Relaxed structures from a DFT study of interstitial N at the threading edge (a-type) dislocation in AlN (P63mc)

They can include metastable forms and reference structures, such as a clean host or a free molecule. Learned potentials proposed many of the starting structures, and made any amorphous part.

The defect in the dipole's cell (Al340N341, charge -3), relaxed in r2SCAN:
681
Lattice="26.4386 0 -0.0002 1.6211 26.9622 -0.0001 0 0 9.9566" pbc="T T T"
Al 16.271 11.122 -0.001
Al 17.802 13.803 0.002
Al 14.894 14.022 0
Al 19.33 16.474 0.016
Al 16.431 16.705 0.002
Al 13.483 16.877 0.001
Al 18.059 19.377 0.011
Al 15.07 19.536 0.006
Al 12.037 19.64 -0.001
Al 20.04 21.705 0.018
Al 16.831 22.138 0.017
Al 13.689 22.274 0.001
Al 18.781 24.593 0
N 23.597 18.98 1.75
N 8.988 9.056 1.827
N 22.211 16.207 1.833
N 25.099 16.387 1.822
N 1.545 16.671 1.848
N 26.389 19.316 1.807
N 2.896 19.506 1.849
N 24.138 21.802 1.79
N 27.444 22.057 1.846
N 22.183 0.143 1.886
N 18.909 0.182 1.899
N 25.493 0.26 1.881
N 2.377 0.433 1.885
N 15.576 0.374 1.905
N 5.691 0.603 1.893
N 12.259 0.571 1.904
N 8.974 0.671 1.901
N 20.564 2.813 1.894
N 23.798 2.826 1.889
N 0.636 2.937 1.89
N 17.318 2.896 1.902
N 3.952 3.108 1.894
N 14.012 3.078 1.905
N 7.31 3.311 1.901
N 10.659 3.299 1.906
N 19.005 5.513 1.898
N 22.182 5.474 1.892
N 25.37 5.518 1.891
N 2.159 5.646 1.895
N 15.801 5.633 1.906
N 5.455 5.863 1.905
N 12.517 5.853 1.915
N 8.973 6.249 1.937
N 20.659 8.183 1.888
N 23.722 8.178 1.883
N 17.617 8.28 1.893
N 26.776 8.27 1.881
N 3.339 8.457 1.879
N 14.631 8.462 1.891
N 6.215 8.746 1.858
N 11.759 8.742 1.867
N 22.195 10.878 1.876
N 25.181 10.93 1.87
N 19.215 10.953 1.885
N 1.691 11.111 1.872
N 16.278 11.14 1.891
N 4.595 11.363 1.87
N 13.376 11.371 1.883
N 7.49 11.612 1.862
N 10.483 11.613 1.866
N 20.723 13.61 1.873
N 23.679 13.582 1.854
N 17.817 13.825 1.892
N 26.601 13.763 1.857
N 3.067 14.012 1.865
N 14.903 14.038 1.889
N 5.993 14.225 1.869
N 11.977 14.233 1.881
N 8.986 14.3 1.874
N 19.355 16.51 1.903
N 16.431 16.715 1.892
N 4.484 16.868 1.864
N 13.485 16.887 1.889
N 7.476 16.972 1.875
N 10.49 16.977 1.883
N 21.02 19.21 1.893
N 18.055 19.383 1.902
N 15.068 19.538 1.896
N 5.919 19.624 1.87
N 12.035 19.642 1.89
N 8.977 19.671 1.882
N 20.003 21.968 1.889
N 16.848 22.129 1.918
N 4.209 22.216 1.868
N 7.383 22.312 1.882
N 10.54 22.33 1.892
N 13.69 22.267 1.902
N 22.161 24.398 1.886
N 25.546 24.532 1.862
N 18.738 24.649 1.908
N 2.44 24.731 1.871
N 15.436 24.831 1.904
N 5.72 24.889 1.882
N 8.962 24.974 1.892
N 12.188 24.955 1.899
Al 22.625 20.515 2.265
Al 26.603 15.559 2.447
Al 22.215 17.955 2.416
Al 25.054 18.176 2.395
Al 1.462 18.474 2.437
Al 25.87 21.063 2.373
Al 2.644 21.281 2.437
Al 23.879 23.579 2.405
Al 27.253 23.826 2.433
Al 25.474 26.321 2.449
Al 22.176 1.942 2.467
Al 18.93 1.978 2.475
Al 25.452 2.048 2.466
Al 2.323 2.217 2.47
Al 15.635 2.156 2.482
Al 5.659 2.4 2.474
Al 12.309 2.365 2.483
Al 8.984 2.479 2.478
Al 20.584 4.605 2.478
Al 23.78 4.619 2.475
Al 0.568 4.724 2.475
Al 17.381 4.688 2.483
Al 3.844 4.89 2.479
Al 14.124 4.862 2.489
Al 7.21 5.099 2.5
Al 10.778 5.083 2.51
Al 19.107 7.308 2.486
Al 22.187 7.269 2.481
Al 25.276 7.312 2.479
Al 1.906 7.434 2.481
Al 16.056 7.426 2.492
Al 4.907 7.625 2.485
Al 13.068 7.619 2.494
Al 7.732 7.927 2.494
Al 10.242 7.926 2.499
Al 20.684 9.979 2.484
Al 23.701 9.973 2.477
Al 17.694 10.081 2.49
Al 26.705 10.066 2.475
Al 3.223 10.255 2.476
Al 14.751 10.267 2.489
Al 6.124 10.52 2.477
Al 11.851 10.521 2.484
Al 8.988 10.754 2.48
Al 19.219 12.75 2.487
Al 22.193 12.667 2.474
Al 25.179 12.719 2.466
Al 1.678 12.91 2.467
Al 16.301 12.951 2.49
Al 4.588 13.153 2.472
Al 13.388 13.166 2.487
Al 7.505 13.364 2.481
Al 10.47 13.366 2.486
Al 20.714 15.395 2.483
Al 23.69 15.357 2.451
Al 17.838 15.647 2.49
Al 3.062 15.812 2.46
Al 14.92 15.843 2.489
Al 6.001 16.003 2.474
Al 11.973 16.013 2.488
Al 8.986 16.073 2.482
Al 19.498 18.37 2.483
Al 16.537 18.524 2.489
Al 4.43 18.657 2.46
Al 13.538 18.678 2.488
Al 7.458 18.755 2.473
Al 10.504 18.762 2.482
Al 18.459 21.161 2.487
Al 15.255 21.323 2.488
Al 5.817 21.408 2.46
Al 12.11 21.428 2.482
Al 8.969 21.457 2.473
Al 20.368 23.627 2.465
Al 17.062 23.897 2.48
Al 4.11 23.997 2.452
Al 7.357 24.099 2.466
Al 10.575 24.118 2.475
Al 13.796 24.051 2.48
Al 22.157 26.213 2.458
Al 18.826 26.408 2.478
Al 2.367 26.51 2.457
Al 15.51 26.612 2.481
Al 5.683 26.677 2.464
Al 12.224 26.748 2.477
Al 8.966 26.769 2.472
N 22.937 20.698 4.158
N 7.7 7.84 4.347
N 8.987 10.723 4.337
N 23.696 15.327 4.328
N 26.623 15.53 4.333
N 3.081 15.786 4.349
N 22.175 17.921 4.289
N 25.067 18.141 4.267
N 1.475 18.449 4.329
N 25.938 21.078 4.298
N 2.663 21.287 4.348
N 23.916 23.671 4.332
N 27.268 23.865 4.35
N 18.925 2.014 4.388
N 22.182 1.978 4.38
N 25.461 2.086 4.375
N 15.629 2.189 4.394
N 2.329 2.252 4.379
N 5.664 2.43 4.388
N 12.298 2.398 4.398
N 8.982 2.505 4.394
N 20.586 4.624 4.383
N 23.783 4.638 4.379
N 0.569 4.746 4.379
N 17.382 4.707 4.389
N 3.841 4.914 4.385
N 14.124 4.884 4.396
N 7.222 5.131 4.395
N 10.75 5.121 4.402
N 19.111 7.305 4.379
N 22.189 7.269 4.375
N 25.274 7.312 4.371
N 1.895 7.428 4.368
N 16.068 7.415 4.38
N 4.876 7.601 4.364
N 13.097 7.592 4.374
N 10.272 7.835 4.351
N 20.682 9.962 4.372
N 23.704 9.958 4.366
N 26.712 10.049 4.363
N 17.685 10.058 4.378
N 3.23 10.234 4.364
N 14.742 10.24 4.379
N 6.128 10.491 4.357
N 11.845 10.489 4.366
N 22.193 12.64 4.359
N 19.202 12.716 4.372
N 25.193 12.695 4.351
N 1.698 12.884 4.355
N 16.278 12.914 4.379
N 4.606 13.128 4.359
N 13.368 13.137 4.376
N 7.514 13.341 4.356
N 10.46 13.343 4.362
N 20.697 15.348 4.359
N 17.8 15.589 4.377
N 14.893 15.81 4.381
N 6.013 15.984 4.358
N 11.957 15.993 4.373
N 8.984 16.057 4.366
N 19.405 18.251 4.379
N 16.498 18.489 4.383
N 4.438 18.644 4.353
N 7.459 18.748 4.366
N 13.519 18.663 4.382
N 10.497 18.754 4.375
N 18.43 21.132 4.404
N 15.247 21.322 4.393
N 5.822 21.414 4.366
N 12.104 21.432 4.386
N 8.968 21.463 4.377
N 20.414 23.706 4.395
N 17.052 23.931 4.397
N 4.118 24.023 4.364
N 7.36 24.118 4.375
N 10.571 24.135 4.384
N 13.787 24.072 4.391
N 22.16 26.271 4.382
N 18.825 26.447 4.394
N 25.49 26.379 4.364
N 2.378 26.55 4.369
N 15.499 26.648 4.395
N 5.69 26.708 4.377
N 8.966 26.794 4.384
N 12.217 26.774 4.391
Al 23.53 18.982 4.848
Al 22.175 0.156 4.948
Al 25.487 0.283 4.947
Al 5.441 5.87 4.94
Al 12.536 5.856 4.949
Al 8.985 6.301 4.866
Al 8.987 8.998 4.949
Al 26.605 13.759 4.95
Al 25.086 16.397 4.926
Al 1.539 16.66 4.938
Al 26.337 19.306 4.909
Al 2.871 19.498 4.943
Al 24.23 21.865 4.871
Al 27.43 22.064 4.919
Al 4.198 22.225 4.945
Al 22.143 24.409 4.947
Al 25.531 24.565 4.929
Al 2.427 24.751 4.941
Al 18.904 0.187 4.96
Al 15.592 0.375 4.97
Al 2.373 0.456 4.953
Al 5.692 0.621 4.958
Al 12.27 0.58 4.967
Al 8.98 0.683 4.963
Al 20.561 2.82 4.961
Al 23.795 2.839 4.956
Al 17.32 2.905 4.965
Al 0.632 2.958 4.956
Al 3.949 3.13 4.957
Al 14.021 3.09 4.967
Al 7.312 3.332 4.954
Al 10.664 3.317 4.959
Al 19.01 5.517 4.966
Al 22.181 5.48 4.963
Al 25.363 5.527 4.959
Al 15.815 5.637 4.965
Al 2.146 5.657 4.955
Al 20.66 8.182 4.97
Al 23.719 8.179 4.965
Al 17.623 8.273 4.974
Al 26.77 8.268 4.963
Al 3.33 8.446 4.964
Al 14.64 8.447 4.975
Al 6.217 8.712 4.958
Al 11.757 8.707 4.966
Al 19.21 10.946 4.976
Al 22.193 10.876 4.968
Al 25.183 10.928 4.962
Al 1.696 11.101 4.96
Al 16.272 11.125 4.977
Al 4.603 11.345 4.962
Al 13.368 11.352 4.975
Al 7.501 11.586 4.966
Al 10.474 11.587 4.97
Al 20.716 13.606 4.974
Al 23.677 13.586 4.957
Al 17.805 13.81 4.977
Al 3.075 13.999 4.954
Al 14.894 14.023 4.978
Al 6.003 14.21 4.963
Al 11.969 14.218 4.975
Al 8.987 14.288 4.969
Al 22.201 16.234 4.956
Al 19.332 16.479 4.976
Al 16.431 16.703 4.984
Al 4.483 16.857 4.955
Al 13.485 16.876 4.979
Al 7.477 16.965 4.966
Al 10.491 16.97 4.974
Al 18.072 19.362 4.994
Al 15.086 19.531 4.984
Al 5.91 19.622 4.959
Al 12.045 19.638 4.977
Al 8.978 19.67 4.969
Al 16.921 22.117 4.98
Al 7.382 22.319 4.959
Al 10.552 22.335 4.969
Al 13.722 22.267 4.975
Al 18.785 24.614 4.983
Al 15.465 24.831 4.974
Al 5.716 24.905 4.953
Al 8.967 24.986 4.962
Al 12.202 24.962 4.968
Al 20.922 19.034 5.134
N 21.747 20.769 5.123
Al 20.164 21.895 5.085
N 23.538 18.961 6.689
N 24.196 21.83 6.747
N 6.214 8.746 6.836
N 11.758 8.742 6.845
N 8.987 9.056 6.805
N 25.181 10.931 6.849
N 1.69 11.112 6.85
N 4.594 11.363 6.848
N 7.489 11.612 6.84
N 10.482 11.613 6.845
N 23.677 13.581 6.833
N 26.599 13.767 6.835
N 3.066 14.014 6.844
N 5.992 14.225 6.847
N 22.202 16.203 6.816
N 25.09 16.396 6.801
N 1.54 16.672 6.826
N 4.481 16.868 6.842
N 26.364 19.321 6.791
N 2.887 19.505 6.828
N 5.915 19.624 6.848
N 27.444 22.054 6.819
N 4.208 22.216 6.845
N 25.552 24.543 6.842
N 2.441 24.732 6.848
N 22.182 0.143 6.865
N 18.908 0.181 6.877
N 25.494 0.263 6.86
N 2.377 0.433 6.863
N 15.575 0.376 6.883
N 5.69 0.603 6.871
N 12.258 0.571 6.882
N 8.973 0.671 6.879
N 20.563 2.813 6.872
N 23.798 2.826 6.868
N 0.637 2.938 6.868
N 17.318 2.896 6.88
N 3.952 3.108 6.872
N 14.012 3.078 6.884
N 7.31 3.311 6.879
N 10.659 3.299 6.884
N 19.005 5.512 6.876
N 22.182 5.474 6.87
N 25.37 5.518 6.869
N 2.159 5.646 6.874
N 15.801 5.632 6.884
N 5.455 5.863 6.883
N 12.517 5.853 6.893
N 8.973 6.249 6.915
N 20.659 8.182 6.866
N 23.722 8.178 6.862
N 17.617 8.278 6.871
N 26.776 8.27 6.86
N 3.338 8.458 6.857
N 14.63 8.46 6.869
N 19.213 10.949 6.863
N 22.194 10.876 6.854
N 16.275 11.135 6.868
N 13.374 11.37 6.862
N 20.719 13.603 6.851
N 17.806 13.81 6.866
N 14.898 14.034 6.868
N 11.975 14.233 6.859
N 8.984 14.299 6.853
N 19.318 16.463 6.859
N 16.418 16.706 6.873
N 13.478 16.886 6.867
N 7.474 16.972 6.853
N 10.487 16.977 6.861
N 18.018 19.357 6.871
N 15.05 19.537 6.872
N 12.028 19.642 6.868
N 8.973 19.671 6.86
N 19.915 21.979 6.89
N 16.825 22.127 6.866
N 7.382 22.311 6.859
N 10.538 22.33 6.868
N 13.684 22.268 6.873
N 22.16 24.389 6.869
N 18.731 24.654 6.888
N 15.435 24.831 6.881
N 5.72 24.889 6.86
N 8.961 24.974 6.87
N 12.187 24.955 6.876
N 20.892 19.05 6.961
Al 22.605 20.552 7.193
Al 22.175 1.941 7.447
Al 25.453 2.05 7.445
Al 2.323 2.218 7.448
Al 25.178 12.72 7.445
Al 1.676 12.912 7.445
Al 23.684 15.358 7.432
Al 26.595 15.565 7.427
Al 3.058 15.813 7.439
Al 25.012 18.194 7.379
Al 1.446 18.475 7.416
Al 4.424 18.657 7.439
Al 25.867 21.071 7.386
Al 2.642 21.282 7.415
Al 5.816 21.408 7.437
Al 23.89 23.576 7.396
Al 27.254 23.824 7.411
Al 4.11 23.996 7.43
Al 7.357 24.099 7.444
Al 22.154 26.207 7.441
Al 25.476 26.325 7.432
Al 2.367 26.51 7.435
Al 5.683 26.677 7.442
Al 8.965 26.769 7.45
Al 18.93 1.977 7.454
Al 15.634 2.156 7.461
Al 5.659 2.4 7.452
Al 12.308 2.365 7.46
Al 8.984 2.479 7.456
Al 20.584 4.605 7.457
Al 23.78 4.619 7.453
Al 0.568 4.725 7.454
Al 17.381 4.687 7.462
Al 3.844 4.891 7.457
Al 14.124 4.862 7.467
Al 7.21 5.099 7.478
Al 10.778 5.082 7.488
Al 19.107 7.307 7.465
Al 22.187 7.269 7.459
Al 25.276 7.312 7.457
Al 1.906 7.435 7.46
Al 16.056 7.425 7.47
Al 4.906 7.625 7.463
Al 13.067 7.618 7.473
Al 7.731 7.927 7.473
Al 10.241 7.925 7.478
Al 20.684 9.977 7.462
Al 23.7 9.973 7.456
Al 17.692 10.078 7.468
Al 26.704 10.067 7.454
Al 3.222 10.256 7.454
Al 14.749 10.264 7.468
Al 6.123 10.52 7.455
Al 11.85 10.52 7.463
Al 8.987 10.754 7.458
Al 19.215 12.744 7.465
Al 22.192 12.666 7.453
Al 16.294 12.942 7.468
Al 4.587 13.154 7.45
Al 13.384 13.164 7.466
Al 7.504 13.364 7.459
Al 10.468 13.366 7.465
Al 20.7 15.388 7.459
Al 17.815 15.619 7.476
Al 14.908 15.838 7.471
Al 5.999 16.003 7.452
Al 11.968 16.012 7.467
Al 8.983 16.072 7.461
Al 22.191 17.941 7.462
Al 19.389 18.273 7.527
Al 16.503 18.517 7.479
Al 13.526 18.677 7.469
Al 7.454 18.755 7.452
Al 10.499 18.761 7.461
Al 18.392 21.142 7.473
Al 15.241 21.325 7.463
Al 12.105 21.429 7.458
Al 8.967 21.457 7.451
Al 20.345 23.616 7.484
Al 17.054 23.888 7.456
Al 10.574 24.119 7.452
Al 13.793 24.051 7.456
Al 18.824 26.409 7.463
Al 15.509 26.612 7.458
Al 12.223 26.748 7.455
N 23.02 20.608 9.093
N 25.059 18.134 9.25
N 25.274 7.311 9.349
N 1.894 7.428 9.347
N 4.876 7.601 9.342
N 7.699 7.84 9.325
N 10.272 7.835 9.33
N 23.704 9.958 9.344
N 26.711 10.05 9.341
N 3.23 10.233 9.342
N 6.128 10.491 9.335
N 11.845 10.488 9.344
N 8.987 10.723 9.315
N 22.192 12.638 9.338
N 25.19 12.696 9.329
N 1.697 12.883 9.333
N 4.605 13.128 9.337
N 7.513 13.341 9.334
N 10.459 13.342 9.34
N 20.687 15.342 9.337
N 23.684 15.331 9.308
N 26.62 15.527 9.311
N 3.08 15.785 9.328
N 6.011 15.984 9.337
N 8.983 16.057 9.344
N 22.145 17.937 9.31
N 1.475 18.447 9.305
N 4.438 18.643 9.331
N 7.457 18.748 9.345
N 25.976 21.086 9.303
N 2.674 21.289 9.327
N 5.824 21.415 9.344
N 23.915 23.648 9.32
N 27.274 23.867 9.328
N 4.12 24.024 9.343
N 25.488 26.371 9.346
N 2.379 26.552 9.347
N 18.925 2.01 9.366
N 22.18 1.973 9.358
N 25.46 2.083 9.354
N 15.629 2.188 9.372
N 2.329 2.252 9.357
N 5.664 2.431 9.366
N 12.297 2.401 9.376
N 8.981 2.507 9.372
N 20.586 4.622 9.361
N 23.783 4.637 9.357
N 0.568 4.746 9.357
N 17.382 4.706 9.367
N 3.841 4.915 9.363
N 14.124 4.884 9.374
N 7.222 5.131 9.373
N 10.75 5.122 9.38
N 19.111 7.304 9.357
N 22.189 7.268 9.353
N 16.068 7.414 9.359
N 13.096 7.591 9.353
N 20.682 9.96 9.35
N 17.685 10.056 9.356
N 14.741 10.238 9.357
N 19.2 12.711 9.351
N 16.275 12.908 9.359
N 13.367 13.136 9.354
N 17.793 15.573 9.365
N 14.888 15.808 9.36
N 11.954 15.992 9.352
N 19.34 18.203 9.386
N 16.471 18.488 9.369
N 13.506 18.662 9.361
N 10.491 18.753 9.354
N 18.223 21.145 9.355
N 15.187 21.33 9.371
N 12.085 21.433 9.363
N 8.962 21.463 9.354
N 20.391 23.673 9.385
N 17.026 23.94 9.376
N 7.359 24.119 9.354
N 10.567 24.137 9.362
N 13.775 24.078 9.37
N 22.156 26.258 9.361
N 18.822 26.44 9.376
N 5.69 26.709 9.355
N 15.493 26.655 9.372
N 8.965 26.796 9.363
N 12.214 26.778 9.369
Al 8.985 6.301 9.844
Al 23.516 19.006 9.826
Al 24.174 21.796 9.823
Al 22.172 0.147 9.925
Al 18.902 0.179 9.937
Al 25.485 0.279 9.925
Al 15.591 0.372 9.948
Al 2.373 0.457 9.931
Al 5.691 0.622 9.936
Al 12.267 0.584 9.946
Al 8.978 0.685 9.941
Al 20.56 2.817 9.939
Al 23.794 2.837 9.934
Al 17.32 2.903 9.943
Al 0.631 2.956 9.934
Al 3.948 3.13 9.935
Al 14.021 3.089 9.945
Al 7.311 3.333 9.933
Al 10.663 3.319 9.937
Al 19.01 5.515 9.944
Al 22.181 5.479 9.941
Al 25.363 5.527 9.937
Al 15.815 5.636 9.943
Al 2.146 5.656 9.934
Al 5.441 5.87 9.919
Al 12.536 5.855 9.928
Al 20.66 8.181 9.948
Al 23.719 8.179 9.943
Al 26.77 8.268 9.941
Al 3.33 8.446 9.943
Al 6.217 8.712 9.937
Al 11.757 8.707 9.944
Al 8.987 8.998 9.927
Al 22.193 10.876 9.946
Al 25.182 10.929 9.94
Al 1.695 11.1 9.939
Al 4.603 11.344 9.94
Al 7.5 11.586 9.944
Al 10.474 11.586 9.949
Al 23.673 13.59 9.934
Al 26.604 13.759 9.928
Al 3.074 13.999 9.932
Al 6.003 14.21 9.942
Al 8.986 14.287 9.948
Al 22.183 16.247 9.931
Al 25.08 16.397 9.9
Al 1.535 16.66 9.914
Al 4.482 16.857 9.933
Al 7.476 16.965 9.944
Al 20.876 19.305 9.884
Al 26.333 19.305 9.879
Al 2.87 19.498 9.918
Al 5.909 19.622 9.936
Al 8.975 19.67 9.947
Al 27.445 22.068 9.901
Al 4.202 22.226 9.924
Al 7.381 22.32 9.938
Al 10.541 22.337 9.948
Al 22.125 24.379 9.916
Al 25.525 24.547 9.903
Al 2.428 24.752 9.919
Al 5.716 24.907 9.931
Al 8.964 24.988 9.94
Al 12.196 24.967 9.947
Al 17.622 8.272 9.952
Al 14.64 8.445 9.954
Al 19.209 10.944 9.954
Al 13.368 11.351 9.953
Al 20.714 13.605 9.951
Al 11.969 14.218 9.954
Al 10.49 16.97 9.952
Al 15.453 24.843 9.951
